Calculated properties

layered hexagonal GaN co-doped with 12.5 cat% Li and 12.5 cat% Ta, held flat, stress-free, one quasi-random Ga36Li6Ta6N48 cell by DFT-LDA (remark: not checked against measurements) → energy relative to the wurtzite phase 189.1 meV per formula unit
Zn/Hf co-doped zinc-blende Al0.75Sc0.25N (2.08% Zn and 2.08% Hf, as fractions of cation sites), stress-free, one quasi-random Al34Sc12HfZnN48 cell by DFT-LDA (remark: not checked against measurements) → energy relative to the wurtzite phase 101.5 meV per formula unit
layered hexagonal GaN co-doped with 8.33 cat% Zn and 8.33 cat% Sn, held flat, stress-free, one quasi-random Ga40Zn4Sn4N48 cell by GGA-PBEsol (remark: not checked against measurements) → energy relative to the wurtzite phase 405.1 meV per formula unit